Calculated properties

Q: What does DFT (PBEsol) give for Ir3VY2 (R-3m, #166)?
A: The mean density of states in a window of roughly ±0.2 eV centred on EF is 0.599 states/eV per atom, the modulus of rigidity (Hill average) is 77.54 GPa, the VRH Young's modulus is 205.0 GPa, the elastic modulus C11 is 334.4 GPa, the elastic modulus C12 is 114.0 GPa and the elastic modulus C13 is 125.7 GPa.

Q: What does r2SCAN+rVV10 give for NbHfCSb (P6_3mc, #186)?
A: The mean density of states in a window of roughly ±0.2 eV centred on EF is 0.267 states/eV per atom.

Q: What does r2SCAN meta-GGA give for MoHfC (Fmmm, #69)?
A: The mean density of states in a window of roughly ±0.2 eV centred on EF is 0.501 states/eV per atom, the ħω_p (directional average) is 4.304 eV and the orientationally averaged ρλ figure of merit is 12.20 10⁻¹⁶ Ω m².

Task: estimate the mBEEF result for AlIn2NAs2 (P3m1, #156).
Answer: mean density of states in a window of roughly ±0.2 eV centred on EF 0.100 states/eV per atom